Calculated properties

With PW91, we obtain for orthorhombic CrVW2N4 (space group No. 25) (under uniaxial strain of +2% in the [100] direction) a density of states within about 0.4 eV of the Fermi energy of 0.556 states/eV per atom.
With r2SCAN+D3(BJ), we obtain for monoclinic ordered Hf0.5Zr0.5TaSe4 (space group No. 10) (+4.5% (001) biaxial strain) a density of states within about 0.4 eV of the Fermi energy of 0.506 states/eV per atom, an energy difference ΔE with respect to the unstrained lattice of 42.69 meV atom⁻¹ and an avg. in-plane stress (+ = tension) of 5.971 GPa.